Calculated properties

Within r2SCAN ΔSCF on r2SCAN+rVV10 geometries, a Cl atom (in Cl3MoO; bonded to Mo) of reacted MoOCl4 (split into Cl3MoO (on O and Ru) and Cl (on Ru)) on Ru(0001), with a quarter layer of O in hcp hollows (2×2) (coverage 0.99 per nm²) (remark: not checked against measurements; other products may be lower) is found to have a core-level Cl 2p3/2 binding-energy shift (relative to Cl bonded to Mo in gaseous MoOCl4, after adding the adsorbate-free surface's work function) of -3.18 eV, an initial-state part of the Cl 2p3/2 shift (relative to Cl bonded to Mo in gaseous MoOCl4, after adding the adsorbate-free surface's work function) of -1.12 eV and a final-state (screening) part of the Cl 2p3/2 shift (relative to Cl bonded to Mo in gaseous MoOCl4, after adding the adsorbate-free surface's work function) of -2.06 eV.

A Cl atom (bonded to Ti of the surface; one of 3 alike) of reacted Si2Cl6 (split into Cl2Si2 (on Si and Ti), 3 × Cl (on Ti) and Cl (on Si and Ti)) on bare C54-TiSi2(001) (coverage 0.64 per nm²) was studied in PBEsol ΔSCF on r2SCAN+rVV10 geometries (remark: not checked against measurements; the thin slab distorts; the surface is metastable, as it has a lower form; other products may be lower), where its core-level Cl 2p3/2 binding-energy shift (relative to Cl bonded to Si in gaseous Si2Cl6, after adding the adsorbate-free surface's work function) equals -4.70 eV.

Within PBEsol ΔSCF on r2SCAN+rVV10 geometries, a Cl atom (bonded to Cl, and to N of the surface) of intact adsorbed Cl2 on amorphous Si3N4 slab terminated by NH2 (4.3 nm⁻²) and NH (4.3 nm⁻²) (areal coverage of 0.86 per square nanometer) (remark: not checked against measurements; one small patch, and a learned potential made the glass; the surface is metastable, as it has a lower form; less sure, as electrons probably drifted into a level that the hole pulls down) is found to have a core-level Cl 2p3/2 binding-energy shift (relative to Cl bonded to Cl in gaseous Cl2) of -4.32 eV.

A Cl atom (bonded to 3 Co of the surface; one of 3 alike) of reacted Si2Cl6 (split into Cl3Si2 (on Co) and 3 × Cl (on Co)) on bare Co(0001) slab (areal coverage of 1.19 per square nanometer) was studied in r2SCAN ΔSCF on r2SCAN+rVV10 geometries (remark: not checked against measurements; other products may be lower), where its core-level Cl 2p3/2 binding-energy shift (relative to Cl bonded to Si in gaseous Si2Cl6, after adding the adsorbate-free surface's work function) equals -2.97 eV, its initial-state part of the Cl 2p3/2 shift (relative to Cl bonded to Si in gaseous Si2Cl6, after adding the adsorbate-free surface's work function) equals 0.13 eV and its final-state (screening) part of the Cl 2p3/2 shift (relative to Cl bonded to Si in gaseous Si2Cl6, after adding the adsorbate-free surface's work function) equals -3.10 eV.